Computed values

GeSi2Sn [P-4m2], uniaxially strained by +1.6% along [110] by GGA-PBE → ΔE vs. the undeformed cell 1.593 meV/atom, stress along the uniaxial loading direction (positive for tension) 1.357 GPa
CuNb [R-3m] by SevenNet-0 (machine-learned potential) (remark: without LO-TO splitting) → highest-frequency Γ mode without LO–TO splitting 189 cm⁻¹